Computed values

At the r2SCAN+rVV10 shifted to the HSE06 gap level, Rb₂Eu₂SbAs in #99 shows a refractive index at long wavelengths of 2.51, an electronic permittivity of 6.30, a refractive index at 589 nm of 2.19, a birefringence at long wavelengths of 0.178, a birefringence at 589 nm of 0.251 and an onset of direct absorption at 1 per μm of 1.53 eV. At the DFT (r2SCAN) level, Ca₈AuIn₂ in #12 shows a bulk modulus of 28 GPa. At the DFT (r2SCAN) level, Hf₂Rh₂In in #127 shows a field gradient Vzz (In) of 8.36 ×10²¹ V/m², a field gradient's asymmetry (In) of 0.00, a quadrupole coupling size (In) of 156 MHz and a highest NQR line (In) of 26.0 MHz. At the r2SCAN+rVV10 level, antiperovskite Sr₃PbO in #221 shows a bulk over shear modulus of 1.20, a longitudinal sound speed of 4.16 km/s, a transverse sound speed of 2.61 km/s, a mean sound speed of 2.88 km/s, a Debye temperature of 285 K and a minimum lattice thermal conductivity of 0.58 W/(m K). According to DFT (r2SCAN), MgAgAu₄Al₂ in #166 has a wavelength (dip in reflectance) of 620 nm and a reflectance (dip in reflectance) of 69 %. At the DFT (r2SCAN) level, V4GaAl4 in I4/mmm shows a mean Bader charge (V) of 0.27 e, a mean Bader charge (Ga) of -1.49 e and a mean Bader charge (Al) of 0.11 e. At the DFT (r2SCAN) level, ScZr2Fe9 in R-3m shows a field gradient Vzz (Sc) of 2.64 ×10²¹ V/m², a field gradient's asymmetry (Sc) of 0.00, a quadrupole coupling size (Sc) of 14.0 MHz, a highest NQR line (Sc) of 3.01 MHz, a field gradient Vzz (Zr) of 1.90 ×10²¹ V/m² and a field gradient's asymmetry (Zr) of 0.00. According to r2SCAN+U+rVV10, ZnMnIn2Br6 in P1 has an electrons per atom (filled shells, In 5p) of 0.8, an electrons per atom (filled shells, Br 4p) of 5.5 and a band centre from the valence band top (filled shells, Br 4p) of -2.13 eV.